Simulation summary

Q: What does r2SCAN on HSE06 geometries give for a $\mathrm{K_{Al}}$ center in wurtzite AlN (space group P6$_{3}$mc) (charge +1, spin 3/2, about C3v symmetry, nucleus: Al with 4 N at 1.86 to 1.89 Å, 1.89 Å from the atom with the most spin, mean of 6 alike) (remark: a state with opposed spins is lower; the ground state is unsure; the isotropic part lacks core polarization)?
A: The isotropic ²⁷Al hyperfine coupling a is -9.33 MHz and the axial ²⁷Al hyperfine coupling b (A∥ = a + 2b) is 0.17 MHz.

Task: estimate the DD-PBE0 on HSE06 geometries result for the ($\mathrm{La_{Al}}$ + $\mathrm{Ge_{Al}}$) complex in α-Al$_{2}$O$_{3}$ (charge 0, spin 1/2, about C1 symmetry, nucleus: Al with 6 O at 1.80 to 2.01 Å, 3.03 Å from the atom with the most spin) (remark: this charge is never the stable one; the isotropic part lacks core polarization).
Answer: isotropic ²⁷Al hyperfine coupling a -4.23 MHz and axial ²⁷Al hyperfine coupling b (A∥ = a + 2b) 0.48 MHz